First-principles data

At the LDA level, Ni on the Ti site in L12 titanium trialuminide (x_Ni = 25%) shows a density of states within about 0.4 eV of the Fermi energy of 0.448 states/eV per atom.
At the r2SCAN+SOC level, Sr on the Y site in yttrium tetraboride (#127) (1-in-8 replacement) (remark: doubtful: it includes the strain energy of another functional's geometry) shows a substitution energy of 1.51 eV.
According to SevenNet-l3i5 (machine-learned potential), β-manganese monoselenide has a polycrystalline shear modulus in the Voigt-Reuss-Hill approximation of 5.41 GPa, a VRH-averaged elastic modulus E of 15.72 GPa, a stiffness matrix element C11 of 60.76 GPa, a stiffness matrix element C12 of 53.89 GPa, a stiffness matrix element C44 of 7.33 GPa and an isotropic Poisson ratio (VRH) of 0.453.
According to MS0, the neutral As vacancy (next to 3 Al and 1 In) in Al2InAs3 (#36) (36 atoms per supercell) has a cell spin magnetic moment of 0.999 Bohr magnetons and a largest on-site spin moment of 0.060 Bohr magnetons.
According to WC, Zr3MgO (#221) has a calculated energy of the lowest unoccupied state relative to the highest occupied state of 0.000 eV.
At the HSE level, the neutral H interstitial in GaMnInF6 (#149) (27-atom simulation cell, with respect to the elemental phases) (remark: doubtful: it includes the strain energy of another functional's geometry) shows an E_form of 2.82 eV.
According to GGA-PBEsol, a PbZrO4(110) slab (#109) (film 4.9 angstroms in thickness) has an E_vac − E_CBM of 6.38 eV.
At the r²SCAN level, an IrLaSb(10-10) slab (#189) (film 6.5 angstroms in thickness) shows a work function φ of 2.49 eV.